Calculated properties

Q: What does vdW-DF2 give for Ta3Cr5 intermetallic (Cmmm)?
A: The density of states within about 0.2 eV of the Fermi energy is 0.686 states/eV per atom.

Q: What does r²SCAN give for Mo3Fe intermetallic (Pm-3n) (using the V3Fe cell parameters)?
A: The isotropic Poisson ratio (VRH) is 0.337, the longitudinal sound speed in the polycrystalline material is 7.960 km s⁻¹, the aggregate shear-wave velocity V_S is 3.951 km s⁻¹ and the Debye temperature Θ_D from the average sound velocity is 572.2 K.